| formula | case | method | remark | result |
|---|---|---|---|---|
| partially Br-substituted Ge(111):H (one H per top Ge atom, 4.8 H nm⁻² exchanged for Br) | 1.25 nm² cell | HSE06//r²SCAN+rVV10 | r2SCAN+rVV10 missed its lab check on level shifts | valence band maximum of the slab's upper half relative to vacuum -5.82 eV; LUMO level of the upper half of the slab relative to vacuum -4.68 eV |
| gas-phase ion-pair formation e⁻ + AlF3(PMe3) → AlF3⁻ + PMe3⁺ + e⁻ | - | CCSD(T)//ωB97X-D3(BJ) | not checked against measurements | thermochemical onset at 0 K 8.40 eV |